Computed values

* non-crystalline In–Ga–Zn oxide with [In]:[Ga]:[Zn] = 2:2:1, Zn atom (bonded to 4 O at 1.95 to 2.08 Å), defect-free, quenched sample 1: HSE06 on r2SCAN geometries (remark: such values missed their lab check; a learned potential made the glass) zinc-67 quadrupolar coupling C_Q 27.3 MHz
* a-InGaZnO₄ cooled at a rate of 270 × 10¹² K/s, Zn atom (bonded to 5 O; 3.74 Å from the defect) at an O vacancy (charge 0; the missing O was bonded to 1 In, 2 Ga and 1 Zn; nearest metals Ga at 1.5 Å, Zn at 1.7 Å, Ga at 2.4 Å, In at 2.5 Å and In at 3.5 Å): HSE06 on r2SCAN geometries (remark: such values missed their lab check; a learned potential made the glass) zinc-67 quadrupolar coupling C_Q 23.5 MHz
* amorphous GaZnO_x (Ga/Zn = 1/5), Zn atom (bonded to 3 O; 2.92 Å from the defect) at an O vacancy holding one H (charge +1; as H on metal; the missing O was bonded to 1 Ga and 2 Zn; nearest metals Ga at 1.9 Å, Zn at 2.0 Å, Zn at 2.6 Å, Zn at 2.8 Å and Zn at 2.9 Å): r²SCAN (remark: such values missed their lab check; a learned potential made the glass; includes a lasting rearrangement of the glass) zinc-67 quadrupolar coupling C_Q 47.5 MHz, electric-field-gradient (EFG) asymmetry η 0.67
* non-crystalline In–Ga–Zn oxide with [In]:[Ga]:[Zn] = 1:1:2, Zn atom (bonded to 4 O at 1.95 to 2.05 Å) (the higher in coupling of 2 such), defect-free, quenched sample 1: HSE06 on r2SCAN geometries (remark: such values missed their lab check; a learned potential made the glass) zinc-67 quadrupolar coupling C_Q 16.0 MHz